Crystal	Case	Functional	Remark	Core-level Si 2p binding-energy shift (relative to the same atom without the defect) [eV]
SiO₂/Si(001)	Si atom (bonded to 1 F at 1.61 Å and 3 Si at 2.34 to 2.42 Å; bonded to the added F; 0.7 Å into the Si from the interface) at a Si dangling bond (backed by three Si, a model of the Pb1 centre) with added F (charge 0; at the interface) in a stack	HSE06 ΔSCF	atoms' shifts narrowly missed their lab check; one small model of the interface; the frozen core made Si's shifts 12% too large in test molecules	1.03
SiO₂/4H-SiC(11̄00) stack	Si atom (bonded to 4 O at 1.61 to 1.66 Å; 3.1 Å from the defect's centre; 2.0 Å into the amorphous SiO2 from the interface) at a Si dangling bond (backed by three C) (charge -1; 0.2 Å into the 4H-SiC from the interface) in a stack	r2SCAN ΔSCF on HSE06 geometries	atoms' shifts narrowly missed their lab check; one small model of the interface; the frozen core made Si's shifts 12% too large in test molecules	-0.82